Simulation summary

r2SCAN+rVV10 run on low-cristobalite SiO2(101) (single-silanol coverage: 4.9 nm⁻²), band of the Si-O stretch of OH bonded to Si (mixed with the bend of OH bonded to Si; motion of the slab's own bonds; one mode per cell) at the reacting site before the step O-MoCl3(OH)* + H2O → O-MoCl2(OH)2* + HCl (earlier: MoCl5 binds at O-H and loses Cl as HCl, then H2O replaces the grafted group's Cl with OH, releasing HCl), 1.6 nm² cell finished: average length of the stretching bonds = 1.623 Å, Cartesian IFC between the bonded atoms in the bond direction = 27.2 eV/Å², portion of the band attributable to the stated motion = 57 %
r2SCAN meta-GGA run on GaN (hexagonal, P63mc) with 2.78% Cl occupancy on the N site (1.2×10²¹ cm⁻³), periodic array of neutral dopants, at the undoped r2SCAN lattice, no spin-orbit coupling (remark: the same calculation in HSE06 missed its lab check) finished: Moss–Burstein shift from rigid-band filling of the pure host to the same electron concentration = 2.098 eV, rigid-band electron optical effective mass of the undoped host at equal carrier density = 0.606 m0, unscreened plasma energy of the undoped host in the rigid-band approximation at the same electron concentration = 2.36 eV
r2SCAN on HSE06 geometries run on HfO2 [Pca21], N on O's site next to interstitial H, charge -1, spin 1/2, on the O site with 3 Hf at a mean 2.10 Å, about C1 symmetry, nucleus: H with 1 N at 1.02 Å and 2 Hf at 2.37 to 2.41 Å, part of the defect, 2.76 Å from the atom with the most spin (remark: this charge is never the stable one; the electron may be partly the host's own) finished: ¹H isotropic hyperfine coupling constant = 1.49 MHz, ¹H anisotropic hyperfine constant b (A∥ = a + 2b) = 1.33 MHz, net spin within the atom's Voronoi cell = 0.005 electrons
harmonic transition-state theory on r2SCAN+rVV10//rev-vdW-DF2 run on SiH3N(C(CH3)(NCH(CH3)2))(CH(CH3)2)* decomposition to SiH3* and iPr-amd* on CoSi2(110) with Co/Si termination, iPr-amd: N,N'-diisopropylacetamidinate (remark: the same calculation in rev-vdW-DF2 missed its lab check on barriers; the path may rise further; it probably has a faster way to split; only an estimate, as no saddle converged) finished: 300 °C reverse rate constant per site at unit coverages, log10(k/s⁻¹) = -4.6, base-10 logarithm of the reactive sticking coefficient at 300 °C = -0.2
r2SCAN meta-GGA run on CuAu-I ordered GaInAs2, tantalum replacing gallium (Ta_Ga), an ordered alloy, in its lowest form at each charge (remark: not checked against measurements) finished: lowest diagonal component of the elastic dipole tensor in its principal axes, for charge state +1 and a Fermi level at the valence band edge (positive if it swells the crystal) = 0.3 eV, elastic dipole tensor, middle principal component, q = +1, EF at VBM, positive if the defect expands the lattice = 4.7 eV, largest principal value of the elastic dipole tensor in charge state +1 with the Fermi level at the VBM (positive for lattice expansion) = 4.7 eV
r2SCAN meta-GGA run on Se-substituted In2O3 (Ia-3, 3.12% of In atoms replaced, dopant density 9.5×10²⁰ cm⁻³), periodic array of neutral dopants, site beside 6 O, at the undoped r2SCAN lattice, site symmetry 1, no spin-orbit coupling (remark: not checked against measurements; another form is close in energy, and other methods may prefer it) finished: EF − EC = 1.025 eV
r2SCAN meta-GGA run on Re [P63/mmc], free-standing 0.42 nm thick (10-11) film, 4 atomic layers, both faces Re-terminated and cut 0.35 Å above the next layer, 300 K, current along [11-2-3] (remark: not checked against measurements) finished: conductance per unit width in the ballistic limit = 4.57 G₀/nm, ballistic Landauer conductance per cross-sectional area G/A = 0.841 ×10¹⁵ S/m², Sharvin conductance per unit area relative to the bulk value = 0.603, (σ/τ)/(σ/τ)_bulk at equal constant τ = 0.271
harmonic transition-state theory on rev-vdW-DF2 run on the reaction SiCl2N(CH3)2* → SiClN(CH3)2* + Cl* on Si-terminated Mo5Si3(110) (remark: this method missed its lab check on barriers) finished: log10(k1/s⁻¹), forward step, T = 200 °C = 8.4, log10(k1/s⁻¹), forward step, T = 300 °C = 9.2, log10(k1/s⁻¹), forward step, T = 400 °C = 9.9, 300 °C reverse rate constant per site at unit coverages, log10(k/s⁻¹) = 2.9
RPBE on rescaled r2SCAN geometries run on Ru [P63/mmc, No. 194], Al_Ru–P_Ru defect pair, 96-site supercell, 4.25 Å apart, on lattice sites 4.27 Å apart, sharing 3 host neighbours (remark: the same calculation in r2SCAN missed its lab check on indium's pairs in Cu and Ag; the interaction reaches far, so further shells and periodic images may matter) finished: Eb (positive if bound) = -0.273 eV
PBEsol on HSE06 geometries run on c-BN, Cu on B's site, charge +1, spin 3/2, about Td symmetry, nucleus: Cu with 4 N at 1.80 Å, part of the defect and with the most spin finished: net spin within the atom's Voronoi cell = 0.780 electrons
binary-encounter-Bethe (BEB) theory on Hartree-Fock orbitals with an ωB97M-V threshold run on gaseous TeH(NEt2), name: (diethylamido)hydridotellurium (remark: not checked against measurements) finished: total electron-impact ionization cross section at 10 eV = 0.629 Å², total electron-impact ionization cross section at 12 eV = 1.58 Å², total electron-impact ionization cross section at 15 eV = 3.47 Å², total electron-impact ionization cross section at 20 eV = 7.44 Å², total electron-impact ionization cross section at 30 eV = 13.1 Å², total electron-impact ionization cross section at 50 eV = 17.5 Å²
r2SCAN meta-GGA run on Si [Fd-3m, No. 227], substitutional Ir on the Si site at the 90° Shockley partial dislocation, Burgers vector 1/6⟨112⟩, line along ⟨110⟩, glide plane (111), core structure: glide set, with the double-period reconstruction, one defect per 15.4 Å of line (remark: not checked against measurements) finished: charge transition level ε(0/-1) at the dislocation core, relative to the bulk VBM = 0.13 eV, +1/0 charge-state transition energy in the bulk crystal, away from the dislocation, referenced to the bulk valence band edge = 0.45 eV, 0/-1 charge-state transition energy in the bulk crystal, away from the dislocation, referenced to the bulk valence band edge = 0.76 eV
r2SCAN+rVV10 with PBEsol's Born charges and ε∞ run on (Al, Nb) co-doped BaTiO3 perovskite (1 Al and 1 Nb on Ti sites per 8 f.u.), lowest arrangement found, stress-free, space group Cm, pseudocubic axes a ≤ b ≤ c, single domain at 0 K and fixed strain (remark: this method missed its lab check; the cell is polar, so this may be a frozen ferroelectric's response) finished: smallest principal component of the static permittivity tensor = 39.9, intermediate principal static dielectric constant = 76.5, maximum principal static relative permittivity = 86.2
HSE06 hybrid DFT run on V_O + N near the Al2O3/Al0.25Ga0.75N(0001) interface, 0.8 Å into the amorphous Al2O3 from interface 1, the Ga face, (0001), of Al0.25Ga0.75N against Al2O3 (remark: one site in one model; not checked against measurements) finished: energy required to remove the N atom to a free neutral atom at fixed defect charge +1 = 4.09 eV, energy required to remove the N atom to a free neutral atom at fixed defect charge 0 = 5.07 eV, binding energy relative to an isolated N atom with the Fermi level at the conduction band minimum of Al0.25Ga0.75N (positive = bound) = 6.34 eV
RPBE + defect scattering theory run on CuAl [C2/m], interstitial Cl, having pushed one Cu off its site, cell with β = 125° (remark: not checked against measurements; less reliable, as a host atom has left its site) finished: direction-averaged residual resistivity per atomic percent in the dilute limit = 24.8 μΩ cm per at.%
TASK run on Si vacancy close to the SiO2/strained Si0.75Ge0.25(110) interface (in-plane lattice constant of Si), 8.5 Å into the Si0.75Ge0.25 from interface 2, at a site bonded to 1 Ge + 3 Si (remark: one site in one model; a nearby site is lower; a lower state of another sort isn't counted; the same calculation in HSE06 missed its lab check) finished: U_eff (q = 0) = 0.90 eV, U_eff (q = -1) = 0.35 eV
r2SCAN+rVV10 run on isolated slab with 6 metal-atom layers built from bulk P42/nmc Hf0.5Zr0.5O2 in the (101) orientation, indexed on a 3.6 × 3.6 × 5.2 Å cell, Hf and Zr in alternate planes, with 2 H2O taken up on each face, doped with 1 La for Hf and 1 interstitial H per 45 Å² cell, dopants in the middle layers (remark: not checked against measurements; sensitive to the arrangement of H; its sign can depend on which middle layer the dopants took) finished: doping-induced change in the work function difference between faces (initially higher vacuum-level face minus initially lower) = 0.71 eV
r2SCAN-D4//ωB97X-D3(BJ) run on gas-phase dissociative ionization e⁻ + LaCp2Br → LaCpBr + Cp⁺ + 2 e⁻ (remark: not checked against measurements) finished: thermochemical threshold Eth(0 K) = 12.34 eV
r2SCAN meta-GGA run on amorphous In-Zn oxide (In:Zn = 1:5), H atom (neighbours Zn at 1.64 Å (which has 3 O), Zn at 1.81 Å (3 O); nearest O at 2.67 and 2.72 Å) at an O vacancy holding one H (charge -1; as H on metal; the missing O was bonded to 2 In and 2 Zn; nearest metals Zn at 1.8 Å, Zn at 2.0 Å, In at 2.3 Å, In at 2.7 Å and Zn at 3.4 Å) (remark: such values missed their lab check, which had only other elements; a learned potential made the glass; it may ionize in a larger cell; metals trap two of the electrons, and in HSE06 such forms are almost never as stable as charge +1) finished: quadrupolar coupling C_Q(²H) = 0.060 MHz, EFG asymmetry parameter η = 0.30
PBEsol ΔSCF on r2SCAN+rVV10 geometries run on bare, unpassivated (10-10) AlN, C atom (bonded to 3 H and N; one of 8 alike) of intact adsorbed Hf(NMe2)4, coverage 0.59 per nm² (remark: not checked against measurements; partly dissociated, with a bond stretched by over 18%) finished: core-level shift of C 1s, referenced to C bonded to 3 H and N in isolated Hf(NMe2)4, mean of 8 such atoms = 0.13 eV
ωB97X-D3(BJ) run on Ta(CH3)3Cl2 + GeH4 → TaH(CH3)2Cl2 + GeH3CH3 ligand-exchange transition state in the gas phase, singlet path finished: absolute frequency of the imaginary mode = 324 cm^-1, r_Ta–Ge (extra reactant–reactant bond) = 2.80 Å, Mayer bond order of the extra tantalum–germanium bond connecting the two reactant fragments = 0.40, Hirshfeld charge of the first reactant fragment = -0.11 e
a collision-limit estimate on ωB97M-V//PBE0-D3(BJ) run on gas-phase reaction MgCp(SiH3) → MgCp + SiH3 (remark: not checked against measurements) finished: log10(k∞,max/s⁻¹) at 200 °C = -12.0, log10(k∞,max/s⁻¹) at 300 °C = -6.8, log10(k∞,max/s⁻¹) at 400 °C = -3.2
r2SCAN with a full core hole run on reduced-density amorphous InGaZnO4 (ρ = 5.24 g cm⁻³), O atom (of a hydroxyl; neighbours Zn at 2.00 Å (which has 4 O), Zn at 2.06 Å (4 O), Zn at 2.11 Å (4 O); H at 0.987 Å; 0.99 Å from the defect) at interstitial H (charge +1; as a hydroxyl; nearest metals Zn at 2.4 Å, Zn at 2.4 Å, Zn at 2.7 Å, In at 2.8 Å and Ga at 2.9 Å), 1 eV broadening, energy scale calibrated to ZnO's measured peak (remark: such values missed their lab check; a learned potential made the glass; includes a lasting rearrangement of the glass) finished: onset energy of the oxygen K-edge NEXAFS spectrum at the 0.25 Mb level = 533.54 eV, O K-edge XAS centroid (528–548 eV) = 539.44 eV, location of the 1st of 3 maxima in the O K-edge absorption cross-section = 536.8 eV, O K-edge XAS peak position (peak 2 of 3) = 538.5 eV, energy position of peak 3 of 3 in the O K-edge absorption spectrum = 545.3 eV
HSE06 hybrid DFT run on sapphire (Al2O3), nickel at an interstitial site (Ni_i), charge +3, spin 1/2, about Ci symmetry, nucleus: Ni with 6 O at 1.85 to 1.98 Å and 2 Al at 2.27 to 2.28 Å, part of the defect and with the most spin (remark: not checked against measurements) finished: nickel-61 quadrupolar coupling constant CQ = -48.9 MHz, EFG asymmetry parameter η = 0.05
rev-vdW-DF2//r2SCAN+rVV10 run on MgO(100) (clean surface), etch step *MgCl + HCl(g) → *MgCl-Cl + H (on 1 O) (HCl splitting its H-Cl bond; once the site has reacted with 1 HCl), 1.41 nm² cell (remark: not checked against measurements; other bonds change too) finished: energy of the product state with respect to the non-interacting reactants = -0.81 eV
r2SCAN meta-GGA run on interstitially incorporated Ga in amorphous La2Si2O7, charge +1, mean over cells' lowest sites (remark: this method missed its lab check; a learned potential made the glass) finished: shortest Ga–X distance (X = any atom) = 1.88 Å
r2SCAN-D4/SMD//B3LYP-D4 run on the aqueous cleavage of the Y-O bond of Y(OH)2(H2O)-OY(OH)2(H2O) (a cluster model of Y2O3) by acid hydrolysis with H3O⁺, 3 further explicit waters, etchant at 1 mol/L, hydrolysis (remark: this method missed its lab check; includes the metal's uptake of water; the metal may hold too few waters; forms with a further bridge, which can be much lower, were left out) finished: activation free energy ΔG‡ for breaking the Y-O bond at 25 °C (referenced to infinitely separated reactants) = -91.6 kJ/mol, relative Gibbs energy of the post-reaction complex (25 °C, separated reactants as zero) = -103.1 kJ/mol
r2SCAN meta-GGA run on an extra Rh atom in amorphous CaMgSi2O6, charge +1, mean over cells (remark: not checked against measurements; a learned potential made the glass; a lower path may be missing) finished: effective migration barrier over 10 Å, measured from the lowest site = 2.03 eV
PBEsol on HSE06 geometries run on rutile GeO2 [P42/mnm], Cd on Ge's site, charge -1, spin 1/2, about D2h symmetry, nucleus: Ge with 6 O at 1.87 to 1.91 Å, 5.76 Å from the atom with the most spin, mean of 2 alike (remark: the isotropic part lacks core polarization) finished: ⁷³Ge isotropic HF parameter a = 0.70 MHz, ⁷³Ge axial hyperfine parameter b (defined by A∥ = a + 2b) = -0.02 MHz
binary-encounter-Bethe (BEB) theory on Hartree-Fock orbitals with an ωB97M-V threshold run on gaseous TaCl4(hfac), name: tetrachloro(hexafluoroacetylacetonato)tantalum (remark: not checked against measurements) finished: total electron-impact ionization cross section at 100 eV = 28.6 Å², total electron-impact ionization cross section at 200 eV = 24.6 Å², total electron-impact ionization cross section at 500 eV = 15.4 Å², total electron-impact ionization cross section at 1000 eV = 9.60 Å²
rev-vdW-DF2 run on AlH(CH3) adsorbed on Al/Sc-terminated Al3Sc(111) precovered with 2.5 Me-amd per nm², 2.03 nm² cell, Me-amd: N,N'-dimethylacetamidinate finished: adsorbate net charge from Bader charge analysis = -0.35 e, ΔWF on adsorption = 0.10 eV, harmonic ν_max of the adsorbate = 3005 cm^-1
optB88-vdW//rev-vdW-DF2 run on Al(CH3)2Cl* on Al-terminated RuAl(100) precovered by PF3* at 1.9 nm⁻², 1.07 nm² cell (remark: the same calculation in rev-vdW-DF2 missed its lab check on clean surfaces; an adsorbed state may be short-lived) finished: adsorption energy (negative values indicate binding) = -2.02 eV, shift in adsorption energy vs. the clean surface (positive if weaker) = -0.23 eV